Simulation summary

- (001)-oriented In2Sr3P4 surface [Pnnm], 4.3 Å film: HSE electron affinity χ 2.60 eV
- Ge [P43212], (100) surface, 5.9 Å film, hydrogen-capped: LAK electron affinity χ 3.43 eV
- (010)-oriented ordered Mg0.5Cd0.5S0.75Se0.25 surface [Cm], 4.1 Å film: GGA-PBEsol electron affinity χ 3.54 eV
- ZrTl2Br6, (001) film, about 12 Å thick (on the ordered crystal's own axes), with Cl for the outermost Br: DFT-LDA electron affinity χ 4.16 eV
- HfZrSn2S8, (100) film, about 12 Å thick: optB88-vdW electron affinity χ 5.84 eV
- InAlSbAs [P3m1], (11-20) surface, 17.3 Å film: r²SCAN electron affinity χ 4.16 eV
- CdBr2 [P63mc], sheet, 2 layers: rVV10 electron affinity χ 4.59 eV
- Ga3In3SSe5, sheet: GGA-PBEsol electron affinity χ 4.23 eV
- (101)-oriented Rb2TeAt6 surface [I4/m], 13.5 Å film: HSE electron affinity χ 4.16 eV
- (010)-oriented ordered Mg0.5Zn0.5Te surface [Pna21], 8.9 Å film: HISS electron affinity χ 2.86 eV
- (110)-oriented ZnLiNaSe2 surface [C2/m], 7.6 Å film: GGA-PBEsol electron affinity χ 3.04 eV
- (11-20)-oriented Ga4HgAs4S surface [R3m], 8.0 Å film: r²SCAN electron affinity χ 3.85 eV
- (100)-oriented PbCa4Te5 surface [I4/mmm], 9.0 Å film: HSE12 electron affinity χ 3.01 eV
- Ga5NPAs3 [Cm], (010) surface, 5.7 Å film: SG4 electron affinity χ 4.54 eV
- (110)-oriented HfIn2Cl2Br4 surface [C2/m], 11.7 Å film: DFT-LDA electron affinity χ 4.04 eV
- (010)-oriented AlCdCuTe3 surface [Cm], 8.7 Å film: GGA-PBEsol electron affinity χ 3.97 eV